Computed values

HSE06 + spin-orbit coupling gives the InGaSb (68.75% In)/InSb interface, coherently strained to (110)-oriented In₀.₆₈₇₅Al₀.₃₁₂₅Sb a ΔE_c (InSb relative to In₀.₆₈₇₅Ga₀.₃₁₂₅Sb) of 0.164 eV and a computed bandgap of In₀.₆₈₇₅Ga₀.₃₁₂₅Sb of 0.059 eV.